Computed values

At the B2GP-PLYP-D3(BJ)//ωB97X-D3(BJ) level, e + WCl2Br → Cl + WClBr+ + 2e (dissociative ionization, gas phase) (remark: not checked against measurements) shows a thermochemical reaction threshold ΔE(0 K) of 12.33 eV.

At the ωB97M-V//ωB97X-D3(BJ) level, the gas-phase dissociative electron attachment e⁻ + TiCl4(NCMe) → TiCl3(NCMe)⁻ + Cl (NCMe: acetonitrile) (remark: not checked against measurements) shows a thermochemical reaction threshold ΔE(0 K) of 1.33 eV.